Calculated properties

Task: estimate the r²SCAN + Landauer transport result for the (22-45) twin interface in WC-type TaN (remark: this method missed its lab check on pure metals' clean boundaries; a lower structure may exist; sensitive to the cell, as the crystal has few channels).
Answer: specific resistance 71.5 fΩ m², mean electron reflection probability 67.0 % and Landauer conductance per area 0.009378 ×10¹⁵ S/m²

Task: estimate the PBEsol + Landauer transport result for the Mo-terminated A15 Mo3Si(001) / 7 F atoms per nm² / Mo2Si-terminated A15 Mo3Si(001) junction (listed from the bottom up, close-packed rows parallel) (remark: the same calculation in r2SCAN missed its lab check on sharp joins of pure metals; an idealized interface; may not be converged; a lower structure may exist).
Answer: specific resistance 2.01 fΩ m², mean electron reflection probability 61.5 % and Landauer conductance per area 0.3061 ×10¹⁵ S/m²